H-transfer step N2H4(ad) + hfac(ad) → NH2NH(ad) + hfacH(ad) on the (100) facet of Rh, Hhfac: hexafluoroacetylacetone (enol), hfac: hexafluoroacetylacetonate
functional: harmonic transition-state theory on rev-vdW-DF2
remark: this method missed its lab check on barriers; a lower minimum lies just before the saddle
log10 k_fwd (s⁻¹ per site, unit coverages) at 200 °C: 12.1
log10 k_fwd (s⁻¹ per site, unit coverages) at 300 °C: 12.1
log10 k_fwd (s⁻¹ per site, unit coverages) at 400 °C: 12.1

bixbyite In2O3 (space group Ia-3), Ga on In's site next to a vacancy of In, on the In site with 6 O neighbours at a mean 2.18 Å and the In site with 6 O neighbours at a mean 2.19 Å, net spin 1 μB at charge -2 and 0 μB at charge -3, in a metastable form at charge -2
functional: HISS
remark: one charge is never the lowest (negative U); the host also self-traps holes; from an extrapolated curve; such barriers missed their lab check, and real ones can be far lower
hole capture barrier E_b (classical, CCD, initial charge state q = -3): 0.24 eV

Si-Cl acid hydrolysis of Si(SiH3)3-Cl with H3O⁺ (halogen-etched Si cluster model, aqueous), 1 further explicit water, etchant at 1 mol/L, direct path with no adduct
functional: ωB97M-V/C-PCM//B3LYP-D4
remark: this method missed its lab check; a structure keeps a stray imaginary mode; with so few waters the separated reactants lie too high, so the etchant seems too reactive
free energy of the product complex with respect to the isolated reactants at 25 °C: 79.5 kJ mol⁻¹

amorphous oxide with a metal composition of In:Ga:Zn = 2:3:1, O atom (bonded to 1 In, 1 Ga and 2 Zn; 2.80 Å from the defect) at an O vacancy (charge +2; the missing O was bonded to 2 In, 1 Ga and 1 Zn; nearest metals In at 2.1 Å, Ga at 2.2 Å, In at 2.3 Å, Zn at 2.6 Å and In at 3.2 Å)
functional: LAK on r²SCAN geometries
remark: such values missed their lab check; a learned potential made the glass; the sign means little, as η is near 1
oxygen-17 quadrupolar coupling C_Q: -2.92 MHz

non-crystalline In-Ga oxide of metal composition In:Ga = 2:1, O atom (bonded to 1 In and 2 Ga; 3.69 Å from the defect) at an O vacancy (charge 0; the missing O was bonded to 2 In and 1 Ga; nearest metals Ga at 1.6 Å, In at 2.0 Å, In at 2.6 Å, In at 3.1 Å and In at 3.4 Å)
functional: DFT-r2SCAN
remark: such values missed their lab check; a learned potential made the glass
oxygen-17 quadrupolar coupling C_Q: -3.67 MHz
η_Q: 0.54

2×1 Si(001) surface (clean except at the reaction site), loss peak (mostly the Ge-H stretch of GeH bonded to Ge and two Si) in the infrared difference spectrum (after less before, reacting groups only, field normal to the surface, 20 cm-1 line width) of the step Cl* + H* → HCl(g) (at the two atoms of one dimer (Ge-Cl and Ge-H)), 2.4 nm² cell
functional: r²SCAN+rVV10
remark: not checked against measurements; the product may have lower forms
I_IR lost per cell (one line of equal height): 17 km/mol

wurtzite AlN (space group P63mc), Ge on Al's site next to Ge on Al's site, charge +1, spin 1/2, about Cs symmetry, nucleus: Ge with 4 N at 1.82 to 1.89 Å, part of the defect, 3.22 Å from the atom with the most spin
functional: r²SCAN on HSE06 geometries
remark: this charge is never the stable one
germanium-73 quadrupole coupling constant (QCC): -8.77 MHz
site spin magnetisation (Voronoi-cell integration): 0.018 electrons

monolayer PtSe2 on a polar monolayer of α-In2Se3-type In2Te3, 2×2 on √3×√3 cells, rotated by 30°, the polar layer strained to fit, the polar layer's dipole towards PtSe2, which lies on its fourfold side
functional: rev-vdW-DF2
remark: not checked against measurements
vacuum-aligned VBM (upper-side vacuum): -4.903 eV
E_C − E_vac,top: -4.574 eV

cubic gallium monoarsenide, Se replacing As adjacent to C replacing As, charge 0
functional: DFT-r2SCAN
Bader charge of one Ga atom 1.3 Å from the defect center: 0.85 e
Ga Bader charge averaged over 2 atoms located 2.8 Å from the center of the defect: 0.82 e
Ga Bader charge averaged over 2 atoms located 3.3 Å from the center of the defect: 0.71 e
As Bader charge averaged over 2 atoms located 3.4 Å from the center of the defect: -0.67 e
Bader charge of one Ga atom 3.8 Å from the defect center: 0.81 e
Bader charge of one Ga atom 4.3 Å from the defect center: 0.71 e

InGaZnO4 (amorphous, surface OH: 6.9 nm⁻²), band of the rock of CH3 bonded to C (mixed with the C-C stretch of CH3 bonded to C; the 3rd highest in wavenumber of 3 such; 2 modes per cell) at the reacting site before the step O-H* + O-SiH2(NHtBu)* → (O)2SiH2* + tBuNH2 (earlier: SiH2(NHtBu)2 binds at O-H and loses NHtBu as tBuNH2), 1.2 nm² cell
functional: r²SCAN+rVV10
remark: such values missed their lab check in r2SCAN+rVV10; one small patch, and a learned potential made the glass
lowest harmonic frequency in the band: 938 cm⁻¹
harmonic wave number of the uppermost mode in the band: 966 cm⁻¹

rhombohedral dibismuth triselenide, K interstitial defect
functional: DD-RSH-CAM
d_NN(K–Se) at q = +1: 2.97 Å

a 5-layer stack of WS2 in AbA CaC AbA CaC AbA stacking, sites lettered from the bottom, anions in capitals
functional: rev-vdW-DF2
remark: not checked against measurements; this method probably binds layers somewhat too strongly
binding energy per interface between layers: 22.54 meV/Å²